We ran PET-OMAD-S (machine-learned potential) on Mg2Zn3Al (R-3m, #166) (-1.6% (0001) biaxial strain) and found that its minimum optical phonon frequency ω_min at the Γ point (imaginary modes negative) is 71.89 cm^-1.
When Pb2CuZnO4 (P4/mmm, #123) is calculated with r2SCAN meta-GGA, the minimum optical phonon frequency ω_min at the Γ point (imaginary modes negative) is -91.17 cm^-1.
When Hg2Cd2Se3Te (Pm, #6) (+1.5% equibiaxial strain in (100), other strain components zero) is calculated with r2SCAN meta-GGA, the minimum optical phonon frequency ω_min at the Γ point (imaginary modes negative) is 19.89 cm^-1.
When Pd3CuNi2In6 (R-3, #148) is calculated with HSE06 hybrid DFT, the minimum optical phonon frequency ω_min at the Γ point (imaginary modes negative) is 41.25 cm^-1.
When RbCaH2F (P4/mmm, #123) is calculated with HSE06 hybrid DFT, the minimum optical phonon frequency ω_min at the Γ point (imaginary modes negative) is 66.79 cm^-1.
When Ag3Pd (Pm-3m, #221) is calculated with r2SCAN meta-GGA, the minimum optical phonon frequency ω_min at the Γ point (imaginary modes negative) is 115.4 cm^-1.
When Al3B4N7 (R3m) (at 5 GPa) is calculated with r2SCAN meta-GGA, the minimum optical phonon frequency ω_min at the Γ point (imaginary modes negative) is 116.8 cm^-1, the lattice thermal conductivity at room temperature, averaged over x, y and z is 55.52 W/m·K, the lattice contribution to the thermal conductivity normal to the c axis at room temperature is 57.89 W/m·K, the lattice contribution to the c-axis thermal conductivity at room temperature is 50.77 W/m·K and the mean phonon thermal conductivity κ_ph at room temperature, excluding phonon-isotope scattering is 57.01 W/m·K.
We ran SevenNet-0 (machine-learned potential) on monocalcium aluminate (P21/m, #11) (+1.6% equibiaxial strain in (001), other strain components zero) and found that its minimum optical phonon frequency ω_min at the Γ point (imaginary modes negative) is 113.6 cm^-1.
We ran MACE-MPA-0 (machine-learned potential) on Rb2ZnCl2Br2 (I4/mmm, #139) and found that its minimum optical phonon frequency ω_min at the Γ point (imaginary modes negative) is -46.40 cm^-1.
We ran MACE-MPA-0 (machine-learned potential) on Hf2V2N3 (Imm2, #44) and found that its minimum optical phonon frequency ω_min at the Γ point (imaginary modes negative) is 111.5 cm^-1.
We ran DFT (PBEsol) on BaCu2Se2 (P-3m1, #164) and found that its minimum optical phonon frequency ω_min at the Γ point (imaginary modes negative) is 37.83 cm^-1.
We ran HISS on Cs2ZnGeCl6 (Fm-3m, #225) and found that its minimum optical phonon frequency ω_min at the Γ point (imaginary modes negative) is -70.85 cm^-1.